* GaO4Ru (P2_1/c, #14): HSE06 hybrid DFT theoretical least direct gap 1.79 eV, theoretical band gap with spin-orbit coupling 1.71 eV
* Ca2Nb3O8 (C2/m, #12): HSE06 hybrid DFT theoretical least direct gap 1.37 eV, theoretical band gap with spin-orbit coupling 1.10 eV
* LN-type O3TiZn: HSE06 hybrid DFT theoretical least direct gap 4.65 eV; vs experiment: O3TiZn (R-3): band gap = 3.1 eV
* BaBi4O9 (P2/c): HSE06 hybrid DFT theoretical least direct gap 1.96 eV, theoretical band gap with spin-orbit coupling 1.89 eV
* Nb2O6Ra (P2_1/c, #14): HSE06 hybrid DFT theoretical least direct gap 4.62 eV
* Ca4O5Zn (I4, #79): HSE06 hybrid DFT theoretical least direct gap 5.00 eV
* CGa3N3Si (Pm, #6): HSE06 hybrid DFT theoretical least direct gap 3.89 eV, theoretical band gap with spin-orbit coupling 3.89 eV
* Al2PbS4 (Cccm, #66): HSE06 hybrid DFT theoretical least direct gap 3.48 eV, theoretical band gap with spin-orbit coupling 2.88 eV
* CaIInO6 (P-31c, #163): HSE06 hybrid DFT theoretical least direct gap 4.38 eV, theoretical band gap with spin-orbit coupling 4.29 eV
* PrCd3P3 (P63/mmc): HSE06 hybrid DFT (remark: 4f levels left out) theoretical least direct gap 1.45 eV, theoretical band gap with spin-orbit coupling 0.96 eV
* SrGaAsO (Cmcm): HSE06 hybrid DFT theoretical least direct gap 1.27 eV
* K2CoCr4O14·2H2O (P-1, #2): HSE06 hybrid DFT theoretical least direct gap 2.67 eV
* α-O2Pb: r²SCANh theoretical least direct gap 0.22 eV, density 9.82 g/cm³, energy above competing phases -35 meV/atom; vs experiment: density = 9.87 g/cm³ (scrutinyite)
* ErNbN2 (P63/mmc): HSE06 hybrid DFT (remark: 4f levels left out) theoretical least direct gap 0.76 eV, theoretical band gap with spin-orbit coupling 0.48 eV
* C5H8O5N2 (P-1): HSE06 hybrid DFT theoretical least direct gap 5.96 eV
* O7Pr2Si2 (P2_1/c, #14): HSE06 hybrid DFT (remark: 4f levels left out) theoretical least direct gap 6.93 eV